Calculated properties

Crystal	Space group	Case	Method	Remark	Result
HfO2	#29	N_O–N_O center, charge +3, spin 1/2, on the O site with 3 Hf at a mean 2.10 Å and the O site with 4 Hf at a mean 2.18 Å, about C1 symmetry, nucleus: N with 1 N at 1.17 Å and 2 Hf at 2.21 to 2.24 Å, part of the defect, 1.17 Å from the atom with the most spin	r2SCAN on HSE06 geometries	the electron may be partly the host's own	¹⁴N nuclear quadrupole coupling constant 4.49 MHz; Voronoi spin population of the atom 0.306 electrons
reaction SiH3N(CH3)2* → N(CH3)2* + SiH3* on Ni/Si-terminated NiSi(111) precovered with 1.9 (EtCp) per nm²	-	surface cell area 1.54 nm²	r2SCAN+rVV10//rev-vdW-DF2	the same calculation in rev-vdW-DF2 missed its lab check on clean surfaces' barriers; any barrier to entering the layer is left out	apparent activation energy relative to the gas-phase reactant -0.61 eV
N_Si associated with H near the interface between SiO2 and Si(001), model 3	-	located in Si, interface 1 at a distance of 7.3 Å	r2SCAN	one site in one model; the passivant doesn't stay bonded at the defect; not checked against measurements	H binding energy at fixed charge state q = 0 (free-atom reference, positive = bound) 2.95 eV; dissociation energy to release a free H atom with the Fermi level at the VBM of Si (positive if bound) 2.93 eV; E_bind (isolated H atom reference, EF = EV + Eg/2 of Si, > 0 if bound) 2.95 eV; E_bind (isolated H atom reference, EF = E_CBM(Si), > 0 if bound) 2.82 eV
β-Si3N4(0001) with 6.0 NH2 and 6.0 NH per nm²	-	reaction N-H* + Mg(EtCp)2 → N-Mg(EtCp)* + EtCpH (first ligand exchange), 1.50 nm² cell	r2SCAN+rVV10	not checked against measurements	energy of reaction ΔEr (reactants and products both separated) 0.04 eV; reaction energy from separated reactants to separated products at the most favorable site found -0.36 eV; net energy change for adsorption plus surface reaction, starting from separated reactants and excluding product desorption 0.07 eV
coherently strained Si0.5Ge0.5 on (001) silicon	-	Si atom (bonded to 2 Si at 2.37 Å and 1 Ge at 2.56 Å; 2.0 Å from the defect's centre; 0.8 Å into the Si from the interface) at a Si vacancy (charge 0; 0.7 Å into the Si0.5Ge0.5 from the interface) in a stack	r2SCAN ΔSCF on HSE06 geometries	atoms' shifts narrowly missed their lab check; one small model of the interface; the frozen core made Si's shifts 12% too large in test molecules; includes this model's interface dipole	Si 2p binding energy shift referenced to the average in the interior of defect-free Si0.5Ge0.5 0.05 eV
atomic Cl adsorbed on Si-terminated IrSi(011) (axes b < a < c) precovered with 7.6 Si per nm²	-	1.57 nm² cell	rev-vdW-DF2	the surface itself rearranges	q_Bader(ads) -0.74 e; change in surface work function after adsorption 0.04 eV; highest harmonic vibrational frequency of the adsorbate 321 1/cm
a-InZnO (In:Zn = 2:1)	-	O atom (bonded to 4 In at 2.16 to 2.43 Å), defect-free, melt-quenched sample 3	HSE06 on r2SCAN geometries	such values missed their lab check; a learned potential made the glass	C_Q(¹⁷O) 1.94 MHz
(111)-stacked superlattice of perovskite-structured BaTiO3 and BaSnO3	-	1 and 1 cation planes in turn, stress-free, space group Fm-3m, pseudocubic axes a ≤ b ≤ c	PBEsol on r2SCAN+rVV10 geometries	this method missed its lab check	ε∞ along a 5.36; ε∞ (E ∥ b) 5.36; high-frequency dielectric constant along c 5.36
a-GaZnO (Ga:Zn = 1:2)	-	Zn atom (bonded to 4 O; 2.40 Å from the defect) at interstitial H (charge -1; as a hydroxyl; nearest metals Zn at 2.4 Å, Zn at 2.5 Å, Ga at 2.6 Å, Zn at 2.7 Å and Ga at 3.2 Å)	r2SCAN	such values missed their lab check; a learned potential made the glass; the structure isn't a minimum in HSE06; metals trap two of the electrons, and in HSE06 such forms are almost never as stable as charge +1; includes a lasting rearrangement of the glass	nuclear quadrupole coupling constant C_Q of ⁶⁷Zn 22.9 MHz; electric-field-gradient (EFG) asymmetry η 0.36
amorphous Ga-Zn oxide (Ga:Zn = 1:1)	-	Ga atom (with a share of the trapped electrons; neighbours O at 1.83, 1.87 and 1.92 Å; nearest metal Zn at 2.48 Å; 1.68 Å from the defect) at an O vacancy (charge 0; the missing O was bonded to 1 Ga and 2 Zn; nearest metals Zn at 1.4 Å, Ga at 1.7 Å, Zn at 1.9 Å, Ga at 3.1 Å and Ga at 3.4 Å)	r2SCAN	a learned potential made the glass	change in s-orbital occupation in the atomic sphere relative to the same atom in the defect-free structure 0.07
luzonite-type AlAs4Ga3	-	Fe_Ga, ordered alloy	r2SCAN	-	number of unpaired spins in charge state 0 5; number of unpaired spins in charge state -1 4; Fe local moment for q = 0 (PAW sphere) 3.60 μ_B; Fe local moment for q = -1 (PAW sphere) 3.29 μ_B
Ti–N bond cleavage in Ti(OH)3-NHTi(OH)3 (a cluster model of an oxidized titanium nitride surface) by H3PO4 in aqueous solution	-	with 3 extra explicit water molecules and 1 M etchant, route where the new group first attaches to the metal	PBE0-D3(BJ)/SMD//B3LYP-D4	this method missed its lab check; the change with temperature is unreliable; rough, as its top isn't a saddle; the metal has fewer neighbors than in many solids, so may react far more easily than its film; the metal may hold too few waters; ωB97M-V's barriers on metals are below measured ones; forms with a further bridge, which can be much lower, were left out	base-10 logarithm of the per-bond Eyring rate in s⁻¹ at 80 °C and an etchant concentration of 1 mol L⁻¹ 6.3; base-10 logarithm of the per-bond Eyring rate in s⁻¹ at 160 °C and an etchant concentration of 1 mol L⁻¹ 7.6
reaction Al(dmap)(CH3)2* → Al(CH3)2* + dmap* on Al/Cu-terminated η2-CuAl(001) (axes b < c < a)	-	dmap: 1-dimethylamino-2-propoxide	harmonic transition-state theory on RPBE//rev-vdW-DF2	the barrier may be too low, as DFT didn't follow the whole path	base-10 logarithm of the forward reaction rate constant in s⁻¹ at 200 °C 3.0; base-10 logarithm of the forward reaction rate constant in s⁻¹ at 300 °C 4.8; base-10 logarithm of the forward reaction rate constant in s⁻¹ at 400 °C 6.0; log10 of the backward rate constant in site⁻¹ s⁻¹ at 300 °C and unit coverages 4.7; log10 of the reactive sticking probability at 300 °C -13.4
polar orthorhombic (Pca21) Hf0.5Zr0.5O2 with Ba on 6.25% of the cation sites and Nb on 12.5% of the cation sites	-	stress-free, one quasi-random Hf13Zr13Nb4Ba2O64 cell, uniform polarization reversal with the polar and spacer layers swapping roles	PBEsol	not checked against measurements; another path to the same state is lower	energy barrier for polarization reversal 63.7 meV per formula unit
theta-Al2O3	-	F_O–Ga_Al center, charge 0, spin 1/2, on the Al site with 4 O at a mean 1.77 Å and the O site with 3 Al at a mean 1.83 Å, about Cs symmetry, nucleus: Al with 6 O at 1.82 to 2.02 Å, 3.25 Å from the atom with the most spin, mean of 2 alike	DD-PBE0 on HSE06 geometries	this charge is never the stable one	quadrupole coupling constant CQ(²⁷Al) -5.04 MHz; Voronoi spin population of the atom 0.005 electrons
amorphous In-Ga oxide (In:Ga = 1:1)	-	O atom (bonded to 1 In and 2 Ga; 2.87 Å from the defect) at an O vacancy holding one H (charge -1; as H on metal; the missing O was bonded to 2 In and 1 Ga; nearest metals Ga at 1.9 Å, In at 2.3 Å, In at 2.5 Å, In at 3.6 Å and Ga at 3.7 Å)	LAK on r2SCAN geometries	such values missed their lab check; a learned potential made the glass; it may ionize in a larger cell; metals trap two of the electrons, and in HSE06 such forms are almost never as stable as charge +1	C_Q(¹⁷O) 5.62 MHz